First-principles data

| Crystal | Symmetry | Method | Result |
|---|---|---|---|
| MoGaCa2O6 | P21/c, no. 14 | r2SCAN+U | absolute value of eQV_zz/h at the gallium nucleus 21.6 MHz; highest NQR transition frequency for Ga 10.8 MHz; Vzz at the Mo nucleus 6.91 ×10²¹ V/m²; EFG asymmetry (Mo) 0.33; absolute value of eQV_zz/h at the molybdenum nucleus 3.68 MHz; highest NQR transition frequency for Mo 1.08 MHz |
| Ga2ZnMg8 | C2/m, no. 12 | DFT (r2SCAN) | absolute value of eQV_zz/h at the gallium nucleus 9.35 MHz; highest NQR transition frequency for Ga 5.30 MHz |